{"formula": "Ca6CN2Te", "sg": "P4/mmm", "xc": "PBEsol", "a-axis length [Å]": 4.667, "c-axis lattice parameter [Å]": 9.374, "density [g/cc]": 3.319, "mean nearest-neighbour distance [Å]": 2.518}
{"formula": "WMoN2", "sg": "P3m1", "case": "(0001) biaxial strain, ε = -2%", "xc": "PBE", "a-axis length [Å]": 5.618, "c-axis lattice parameter [Å]": 5.791, "density [g/cc]": 12.92, "mean nearest-neighbour distance [Å]": 2.148, "smallest first-neighbour distance of nitrogen [Å]": 2.134, "longest N bond length in the first coordination shell [Å]": 2.218}
{"formula": "NbMoCN", "sg": "P3m1", "case": "(0001) biaxial strain, ε = +1.2%", "xc": "PBE", "a-axis length [Å]": 2.969, "c-axis lattice parameter [Å]": 5.753, "density [g/cc]": 8.126, "mean nearest-neighbour distance [Å]": 2.216, "smallest first-neighbour distance of molybdenum [Å]": 2.193, "longest Mo bond length in the first coordination shell [Å]": 2.248}
{"formula": "In2GaAlN4", "sg": "Pm", "case": "(010) biaxial strain, ε = +3%", "xc": "PBE", "a-axis length [Å]": 5.633, "b-axis lattice constant [Å]": 3.290, "c-axis lattice parameter [Å]": 6.041, "density [g/cc]": 5.671, "mean nearest-neighbour distance [Å]": 2.019, "smallest first-neighbour distance of nitrogen [Å]": 1.937}
{"formula": "As8Te9", "sg": "R-3m", "xc": "PBE+D3(BJ)", "a-axis length [Å]": 4.027, "c-axis lattice parameter [Å]": 94.85, "density [g/cc]": 6.537, "mean nearest-neighbour distance [Å]": 2.829, "smallest first-neighbour distance of arsenic [Å]": 2.632, "longest As bond length in the first coordination shell [Å]": 2.965}
{"formula": "sodium thallide (NaTl)", "sg": "I41/amd", "xc": "PBE", "remark": "doubtful: the k-mesh, or the interpolation on it, may be too coarse", "a-axis length [Å]": 5.507, "c-axis lattice parameter [Å]": 7.366}
{"formula": "In3As2Sb", "sg": "Cm", "xc": "r2SCAN", "a-axis length [Å]": 22.99, "b-axis lattice constant [Å]": 4.429, "c-axis lattice parameter [Å]": 7.669, "density [g/cc]": 5.559, "mean nearest-neighbour distance [Å]": 2.675, "lattice angle β of the conventional cell [deg]": 109.5}
{"formula": "Li2CuBi", "sg": "Fm-3m", "case": "at 8 GPa", "xc": "PBEsol", "a-axis length [Å]": 6.132, "density [g/cc]": 8.249, "mean nearest-neighbour distance [Å]": 2.655, "smallest first-neighbour distance of lithium [Å]": 2.655, "longest Li bond length in the first coordination shell [Å]": 2.655, "ΔV/V0 [%]": -12.27}
{"formula": "Bi2Sb2SeS3Te2", "case": "atomically thin sheet", "xc": "PBE", "a-axis length [Å]": 4.146, "b-axis lattice constant [Å]": 7.182, "mean nearest-neighbour distance [Å]": 2.807, "out-of-plane distance between the outermost atoms [Å]": 7.171}
{"formula": "GeSn2", "sg": "P-3m1", "case": "at 3 GPa", "xc": "PBE", "a-axis length [Å]": 4.399, "c-axis lattice parameter [Å]": 10.81, "density [g/cc]": 5.681, "mean nearest-neighbour distance [Å]": 2.645, "smallest first-neighbour distance of germanium [Å]": 2.631, "longest Ge bond length in the first coordination shell [Å]": 2.672}
{"formula": "Sn2SiGeO8", "sg": "Immm", "xc": "PBE", "a-axis length [Å]": 6.068, "b-axis lattice constant [Å]": 6.433, "c-axis lattice parameter [Å]": 6.566, "density [g/cc]": 6.040, "mean nearest-neighbour distance [Å]": 1.881, "smallest first-neighbour distance of germanium [Å]": 1.859}
{"formula": "Au4In7Sb", "sg": "Amm2", "case": "under 2 GPa", "xc": "PBEsol", "a-axis length [Å]": 4.603, "b-axis lattice constant [Å]": 9.225, "c-axis lattice parameter [Å]": 12.97, "density [g/cc]": 10.33, "mean nearest-neighbour distance [Å]": 2.798, "smallest first-neighbour distance of antimony [Å]": 2.825}
{"formula": "HfWO5", "sg": "Pmm2", "case": "(001) biaxial strain, ε = +2%", "xc": "r2SCAN", "a-axis length [Å]": 3.924, "b-axis lattice constant [Å]": 13.47, "c-axis lattice parameter [Å]": 3.859, "density [g/cc]": 7.201, "mean nearest-neighbour distance [Å]": 1.902, "smallest first-neighbour distance of oxygen [Å]": 1.780}
{"formula": "NiZnInSb", "sg": "P3m1", "case": "+1% biaxial strain in the (0001) plane", "xc": "PBE", "a-axis length [Å]": 4.285, "c-axis lattice parameter [Å]": 5.053, "density [g/cc]": 7.455, "mean nearest-neighbour distance [Å]": 2.603, "smallest first-neighbour distance of indium [Å]": 2.693, "longest In bond length in the first coordination shell [Å]": 2.874}
{"formula": "KScHf2O6", "sg": "Amm2", "case": "under 10 GPa", "xc": "PBE", "a-axis length [Å]": 8.083, "b-axis lattice constant [Å]": 5.599, "c-axis lattice parameter [Å]": 5.802, "density [g/cc]": 6.793, "mean nearest-neighbour distance [Å]": 2.072, "smallest first-neighbour distance of potassium [Å]": 2.800}
{"formula": "Ge13Si3", "sg": "Cm", "xc": "PBEsol", "a-axis length [Å]": 13.10, "b-axis lattice constant [Å]": 7.937, "c-axis lattice parameter [Å]": 9.494, "density [g/cc]": 4.779, "mean nearest-neighbour distance [Å]": 2.421, "lattice angle β of the conventional cell [deg]": 133.6}
{"formula": "InGaAlP3", "sg": "Cm", "case": "-1.5% strain applied along the [010] axis", "xc": "PBE", "a-axis length [Å]": 13.27, "b-axis lattice constant [Å]": 3.931, "c-axis lattice parameter [Å]": 5.697, "density [g/cc]": 3.767, "mean nearest-neighbour distance [Å]": 2.407, "smallest first-neighbour distance of phosphorus [Å]": 2.375}
{"formula": "SnGeSb4Se8", "sg": "Cm", "case": "(010) biaxial strain, ε = -1.5%", "xc": "PBEsol", "a-axis length [Å]": 12.57, "b-axis lattice constant [Å]": 5.689, "c-axis lattice parameter [Å]": 11.29, "density [g/cc]": 5.944, "mean nearest-neighbour distance [Å]": 2.673, "smallest first-neighbour distance of antimony [Å]": 2.632}
{"formula": "FeVO3F", "sg": "Cmc21", "xc": "PBE+U", "a-axis length [Å]": 6.301, "b-axis lattice constant [Å]": 7.034, "c-axis lattice parameter [Å]": 6.038}
{"formula": "In2NSb", "sg": "R3m", "case": "+1.5% strain applied along the [11-20] axis", "xc": "r2SCAN", "a-axis length [Å]": 3.949, "c-axis lattice parameter [Å]": 21.32, "density [g/cc]": 6.259, "mean nearest-neighbour distance [Å]": 2.348, "smallest first-neighbour distance of antimony [Å]": 2.756, "longest Sb bond length in the first coordination shell [Å]": 2.920}
{"formula": "Cs2Zn3N2S", "sg": "P6/mmm", "xc": "PBE", "a-axis length [Å]": 6.302, "c-axis lattice parameter [Å]": 7.163, "density [g/cc]": 3.518, "mean nearest-neighbour distance [Å]": 2.487}
{"formula": "FeNiB", "sg": "Fmmm", "case": "+1.5% strain applied along the [001] axis", "xc": "PBEsol", "a-axis length [Å]": 4.112, "b-axis lattice constant [Å]": 6.932, "c-axis lattice parameter [Å]": 7.245, "density [g/cc]": 8.063, "mean nearest-neighbour distance [Å]": 2.107, "smallest first-neighbour distance of iron [Å]": 2.161}
{"formula": "Y2CdZrO6", "sg": "P21/c", "case": "-3% strain applied along the [100] axis", "xc": "PBE", "a-axis length [Å]": 8.861, "b-axis lattice constant [Å]": 5.428, "c-axis lattice parameter [Å]": 5.787, "density [g/cc]": 5.697, "mean nearest-neighbour distance [Å]": 2.149, "smallest first-neighbour distance of cadmium [Å]": 2.194}
{"formula": "Pb2SnTiO6", "sg": "P4mm", "case": "(001) biaxial strain, ε = -1.5%", "xc": "PBE", "a-axis length [Å]": 5.584, "density [g/cc]": 7.878, "mean nearest-neighbour distance [Å]": 2.049, "smallest first-neighbour distance of titanium [Å]": 1.739, "longest Ti bond length in the first coordination shell [Å]": 1.739}